{"formula": "TiMo2Si6", "sg": "C222", "case": "neutral boron interstitial, 36-site supercell, all Δμ = 0 relative to the elemental phases", "xc": "DFT (PBEsol)", "remark": "doubtful: it includes the strain energy of another functional's geometry", "formation enthalpy [eV]": 1.45}
{"formula": "Sc3BiO4Se2", "sg": "Amm2", "xc": "DFT (PBE)", "remark": "doubtful: the cell and its end members may not have kept one structure", "ΔH_mix relative to Bi2O2Se (I4/mmm) and Sc2O2Se (I4/mmm) [meV per atom]": 31.40}